1. Ga2Ru [P4/mmm]: r2SCAN calculated band gap 0.0 eV [experimental value: Ga2Ru (Fddd): optical gap = 0.85 eV (298 K)]
2. VNb4TaC3 [P3m1]: PBEsol calculated band gap 0.0 eV